{"compound": "Y2GeO5", "space_group": "C2/c", "system": "(20-1) surface", "method": "DFT-r2SCAN", "specific surface energy [J m-2]": 1.03}
{"compound": "scandium hafnium nitride (ScHfN2)", "space_group": "P63/mmc", "system": "(10-11) facet", "method": "r²SCAN+rVV10", "specific surface energy [J m-2]": 2.41}
{"compound": "(100)-oriented Zr5Ge2Sb2 surface", "space_group": "Cmcm", "method": "DFT-r2SCAN", "specific surface energy [J m-2]": 1.12}
{"compound": "scandium manganese boride (ScMn2B2)", "space_group": "I4/mmm", "system": "(112) facet", "method": "DFT-r2SCAN", "specific surface energy [J m-2]": 2.18}
{"compound": "Ti-Ag compound TiAg3", "space_group": "P4/nmm", "system": "(104) facet", "method": "DFT-PBEsol", "specific surface energy [J m-2]": 1.36}
{"compound": "silver zinc indium sulfide (Ag2ZnIn2S5)", "space_group": "Cm", "system": "(110) facet", "method": "r²SCAN+rVV10", "specific surface energy [J m-2]": 0.65}
{"compound": "Hf-Zr-Rh compound HfZr2Rh3", "space_group": "Immm", "system": "(001) facet", "method": "r²SCAN+rVV10", "specific surface energy [J m-2]": 1.88}
{"compound": "Ti-W-Re compound TiW2Re", "space_group": "Immm", "system": "(010) facet", "method": "DFT-r2SCAN", "specific surface energy [J m-2]": 3.29}
{"compound": "Th-Mn-Al compound ThMn4Al8", "space_group": "I4/mmm", "system": "(111) facet", "method": "DFT-r2SCAN", "specific surface energy [J m-2]": 1.53}
{"compound": "(10-10)-oriented CaCu3Mn3RuO12 surface", "space_group": "R-3", "method": "DFT-r2SCAN", "specific surface energy [J m-2]": 1.54}
{"compound": "nickel aluminum germanide (NiAlGe)", "space_group": "F-43m", "system": "(110) facet, non-spin-polarized", "method": "r²SCAN+rVV10", "specific surface energy [J m-2]": 1.75}
{"compound": "yttrium platinum selenide (Y4PtSe3)", "space_group": "I4/mmm", "system": "(105) facet", "method": "r²SCAN+rVV10", "specific surface energy [J m-2]": 1.07}
{"compound": "Y-Ag-In compound Y12Ag5In", "space_group": "Immm", "system": "(100) facet", "method": "DFT-r2SCAN", "specific surface energy [J m-2]": 1.06}
{"compound": "strontium rhodium silicide (Sr2Rh2Si)", "space_group": "C2/c", "system": "(20-1) facet", "method": "DFT-r2SCAN", "specific surface energy [J m-2]": 0.88}
{"compound": "cesium erbium zinc telluride (CsErZnTe3)", "space_group": "Cmcm", "system": "(041) facet", "method": "DFT-r2SCAN", "specific surface energy [J m-2]": 0.31}
{"compound": "LaGaTeO6", "space_group": "P-31c", "system": "(11-24) surface", "method": "DFT-r2SCAN", "specific surface energy [J m-2]": 1.21}
{"compound": "Zr-Zn-Al compound Zr2ZnAl3", "space_group": "R-3m", "system": "(12-32) facet", "method": "DFT-r2SCAN", "specific surface energy [J m-2]": 1.95}
{"compound": "lanthanum tin telluride (La2SnTe)", "space_group": "Cmcm", "system": "(010) facet", "method": "DFT-r2SCAN", "specific surface energy [J m-2]": 0.37}
{"compound": "potassium strontium orthovanadate (KSrVO4)", "space_group": "Pnma", "system": "(101) facet", "method": "DFT-r2SCAN", "specific surface energy [J m-2]": 0.57}
{"compound": "La-Ag-Sn compound La3AgSn3", "space_group": "Cmcm", "system": "(001) facet", "method": "DFT-r2SCAN", "specific surface energy [J m-2]": 0.68}
{"compound": "SrZn3Ga", "space_group": "I-4m2", "system": "(110) surface", "method": "DFT-r2SCAN", "specific surface energy [J m-2]": 0.93}
{"compound": "Bi2W3O10(TeO3)2", "space_group": "C2/c", "system": "(001) surface", "method": "DFT-r2SCAN", "remark": "perhaps lowered by a distortion", "specific surface energy [J m-2]": 0.53}
{"compound": "zirconium aluminum carbide (ZrAl4C4)", "space_group": "P-3m1", "system": "(0001) facet", "method": "DFT-r2SCAN", "specific surface energy [J m-2]": 1.22}
{"compound": "Mg-Au-Zn compound Mg3Au2Zn", "space_group": "P-3m1", "system": "(10-11) facet", "method": "DFT-r2SCAN", "specific surface energy [J m-2]": 0.98}